When scission of surface-bound CHCHCO into surface-bound C₂H₂ and CO on Rh(211) is calculated with rev-vdW-DF2, the C-C distance in the transition state (breaking bond) is 1.77 Å, the magnitude of the transition state's imaginary frequency (rigid slab) is 383 cm-1, the net Bader charge on the adsorbate in the transition state is -0.55 e and the zero-point correction to the forward barrier is -0.07 eV.